Simulation summary

Formula & Space group & System & Method & Remark & Result \\
\hline
PbMn2STe2 & #44 & - & r2SCAN & not the ground state & density 5.113 g/cm3; average nearest-neighbour interatomic distance 2.668 Å; cell length a 4.350 Å; b lattice parameter 4.709 Å; unit-cell edge length c 19.17 Å; average Mn-site bond length (4 nearest neighbors) 2.685 Å \\
ordered PbS0.625Se0.375 & #12 & C2/m ordered phase, 38% dissimilar pairs & r2SCAN & - & density 7.699 g/cm3; average nearest-neighbour interatomic distance 2.998 Å; cell length a 18.66 Å; b lattice parameter 4.277 Å; unit-cell edge length c 14.20 Å; conventional unit cell angle β 128.5 deg \\
VNb2WSe8 & #25 & - & r2SCAN+D3(BJ) & - & density 6.798 g/cm3; average nearest-neighbour interatomic distance 2.538 Å; cell length a 3.397 Å; b lattice parameter 12.88 Å; unit-cell edge length c 5.875 Å; average V-site bond length (6 nearest neighbors) 2.524 Å \\
Ta5Bi & #65 & - & r2SCAN & - & density 16.30 g/cm3; average nearest-neighbour interatomic distance 2.862 Å; cell length a 4.643 Å; b lattice parameter 13.75 Å; unit-cell edge length c 3.556 Å; average Ta-site bond length (12 nearest neighbors) 3.026 Å \\